First-principles data

r2SCAN meta-GGA run on InGaZnO4 (amorphous), In atom (neighbours O at 2.10, 2.13, 2.16, 2.17 and 2.47 Å; nearest metal Ga at 2.96 Å; 2.15 Å from the defect) with the most spin in its sphere at an O vacancy with one H 2.9 Å away (charge 0; as H on metal; the missing O was bonded to 3 In and 1 Ga; the metals nearest to the vacant site are In at 1.8 Å, In at 2.2 Å, Ga at 2.2 Å, In at 3.4 Å and In at 3.6 Å) (remark: not checked against measurements; a learned potential made the glass; it may ionize in a larger cell; this method's Ga and In couplings were 30 to 70% too small in two measured radicals; the isotropic part lacks core polarization; this form is never the stable one in HSE06) finished: isotropic hyperfine parameter a for In-115 = 1898 MHz, ¹¹⁵In hyperfine coupling tensor principal component (smallest in magnitude) = 1845 MHz, principal hyperfine parameter A_ii of ¹¹⁵In (second largest in magnitude) = 1852 MHz, principal hyperfine parameter A_ii of ¹¹⁵In (largest in magnitude) = 1998 MHz